Simulation summary

Calculations on YPb2SbO6 [Fm-3m] with hybrid DFT (HSE06) yield a reflectance at 589 nm of 14.85 %, a RI at 589 nm of 2.254, a k at 589 nm of 0.000, a RI at 193 nm of 2.461 and a k at 193 nm of 1.127. Calculations on VCuO3 [Im-3] (biaxial ε∥ = -0.8%, (111) plane) with DFT (r2SCAN) yield a reflectance at 589 nm of 34.30 %, a RI at 589 nm of 1.500, a k at 589 nm of 1.698, a RI at 193 nm of 1.554 and a k at 193 nm of 1.161.